{"formula": "La2MnSb4", "sg": "P-4m2", "case": "double counting: fixed, kelvin: 600", "xc": "r2SCAN+DMFT at 600 K with a fixed double counting, paramagnetic", "energy gap from paramagnetic DMFT [eV]": 0.0, "largest long-lived local moment along one axis in paramagnetic DMFT [μB]": 4.00, "maximum instantaneous local moment along a single axis (DMFT) [μB]": 4.10}
{"formula": "HfFeAl", "sg": "Cmcm", "case": "double counting: fixed, bands: pbesol, kelvin: 600", "xc": "PBEsol+DMFT at 600 K with a fixed double counting, paramagnetic", "energy gap from paramagnetic DMFT [eV]": 0.0, "DMFT mass renormalization": 2.10, "Sommerfeld parameter γ per f.u. in dynamical mean-field theory (DMFT) [mJ/(mol K²)]": 22.0, "long-lived local magnetic moment (DMFT) [μB]": 0.98, "maximum instantaneous local moment along a single axis (DMFT) [μB]": 2.02}
{"formula": "VTe3", "sg": "Cmcm", "xc": "r2SCAN+DMFT at 600 K with a fixed double counting, paramagnetic", "energy gap from paramagnetic DMFT [eV]": 0.0, "DMFT mass renormalization": 1.23, "Sommerfeld parameter γ per f.u. in dynamical mean-field theory (DMFT) [mJ/(mol K²)]": 6.2, "DMFT instantaneous local magnetic moment [μB]": 1.899}
{"formula": "LuCoGe", "sg": "Pnma", "xc": "PBEsol+DMFT at 600 K with a fixed double counting, paramagnetic", "energy gap from paramagnetic DMFT [eV]": 0.0, "DMFT mass renormalization": 1.32, "Sommerfeld parameter γ per f.u. in dynamical mean-field theory (DMFT) [mJ/(mol K²)]": 5.3, "maximum instantaneous local moment along a single axis (DMFT) [μB]": 1.44, "largest long-lived local moment along one axis in paramagnetic DMFT [μB]": 0.20}
{"formula": "MnZnGe", "sg": "P4/nmm", "case": "double counting: fixed, kelvin: 600", "xc": "r2SCAN+DMFT at 600 K with a fixed double counting, paramagnetic", "energy gap from paramagnetic DMFT [eV]": 0.0, "maximum instantaneous local moment along a single axis (DMFT) [μB]": 2.83}
{"formula": "Er2RuIr3", "sg": "P63/mmc", "xc": "PBEsol+DMFT at 600 K with a fixed double counting, paramagnetic", "remark": "4f levels left out; 4f moments left out", "energy gap from paramagnetic DMFT [eV]": 0.0, "DMFT mass renormalization": 1.04, "Sommerfeld parameter γ per f.u. in dynamical mean-field theory (DMFT) [mJ/(mol K²)]": 12.1, "DMFT instantaneous local magnetic moment [μB]": 1.543, "long-lived local magnetic moment (DMFT) [μB]": 0.11}
{"formula": "TaNiP", "sg": "P-62m", "case": "double counting: fixed, bands: r2scan, kelvin: 600", "xc": "r2SCAN+DMFT at 600 K with a fixed double counting, paramagnetic", "energy gap from paramagnetic DMFT [eV]": 0.0, "DMFT mass renormalization": 1.07}
{"formula": "CaNi2Ge2", "sg": "I4/mmm", "xc": "r2SCAN+DMFT at 600 K with a fixed double counting, paramagnetic", "energy gap from paramagnetic DMFT [eV]": 0.0, "DMFT mass renormalization": 1.20, "Sommerfeld parameter γ per f.u. in dynamical mean-field theory (DMFT) [mJ/(mol K²)]": 7.8, "maximum instantaneous local moment along a single axis (DMFT) [μB]": 0.98, "largest long-lived local moment along one axis in paramagnetic DMFT [μB]": 0.10}
{"formula": "MnCo2Ga4", "sg": "P4/mmm", "xc": "PBEsol+DMFT at 600 K with a fixed double counting, paramagnetic", "energy gap from paramagnetic DMFT [eV]": 0.0, "maximum instantaneous local moment along a single axis (DMFT) [μB]": 2.80, "largest long-lived local moment along one axis in paramagnetic DMFT [μB]": 2.27}
{"formula": "MnFeB2", "sg": "Pmc21", "xc": "PBEsol+DMFT at 600 K with a fixed double counting, paramagnetic", "energy gap from paramagnetic DMFT [eV]": 0.0, "DMFT mass renormalization": 2.97, "Sommerfeld parameter γ per f.u. in dynamical mean-field theory (DMFT) [mJ/(mol K²)]": 41.2, "maximum instantaneous local moment along a single axis (DMFT) [μB]": 2.35, "long-lived local magnetic moment (DMFT) [μB]": 1.46}
{"formula": "ScTcGa", "sg": "Imma", "xc": "PBEsol+DMFT at 600 K with a fixed double counting, paramagnetic", "energy gap from paramagnetic DMFT [eV]": 0.0, "DMFT mass renormalization": 1.10, "Sommerfeld parameter γ per f.u. in dynamical mean-field theory (DMFT) [mJ/(mol K²)]": 5.9, "maximum instantaneous local moment along a single axis (DMFT) [μB]": 1.71, "largest long-lived local moment along one axis in paramagnetic DMFT [μB]": 0.10}
{"formula": "Ni6AlGe", "sg": "Fm-3m", "case": "double counting: fixed, bands: r2scan, kelvin: 600", "xc": "r2SCAN+DMFT at 600 K with a fixed double counting, paramagnetic", "energy gap from paramagnetic DMFT [eV]": 0.0}
{"formula": "Ti4MoCo", "sg": "Amm2", "case": "double counting: fixed, bands: pbesol, kelvin: 600", "xc": "PBEsol+DMFT at 600 K with a fixed double counting, paramagnetic", "energy gap from paramagnetic DMFT [eV]": 0.0, "DMFT mass renormalization": 1.22, "Sommerfeld parameter γ per f.u. in dynamical mean-field theory (DMFT) [mJ/(mol K²)]": 16.8, "largest long-lived local moment along one axis in paramagnetic DMFT [μB]": 0.21, "maximum instantaneous local moment along a single axis (DMFT) [μB]": 1.72}
{"formula": "Tb2Cr2C3", "sg": "C2/m", "case": "u: 3.2, double counting: fixed, bands: r2scan, kelvin: 600", "xc": "r2SCAN+DMFT at 600 K with U = 3.2 eV and a fixed double counting, paramagnetic", "remark": "4f levels left out; 4f moments left out", "energy gap from paramagnetic DMFT [eV]": 0.0, "DMFT mass renormalization": 1.13, "Sommerfeld parameter γ per f.u. in dynamical mean-field theory (DMFT) [mJ/(mol K²)]": 11.3, "largest long-lived local moment along one axis in paramagnetic DMFT [μB]": 0.21, "maximum instantaneous local moment along a single axis (DMFT) [μB]": 1.831}
{"formula": "Fe2Co2Al", "sg": "R-3m", "case": "double counting: fixed, bands: pbesol, kelvin: 600", "xc": "PBEsol+DMFT at 600 K with a fixed double counting, paramagnetic", "energy gap from paramagnetic DMFT [eV]": 0.0, "largest long-lived local moment along one axis in paramagnetic DMFT [μB]": 2.53, "maximum instantaneous local moment along a single axis (DMFT) [μB]": 2.75}
{"formula": "Ti4SiC2", "sg": "Cmcm", "xc": "r2SCAN+DMFT at 600 K with a fixed double counting, paramagnetic", "energy gap from paramagnetic DMFT [eV]": 0.0, "DMFT mass renormalization": 1.13, "DMFT instantaneous local magnetic moment [μB]": 1.558, "long-lived local magnetic moment (DMFT) [μB]": 0.10}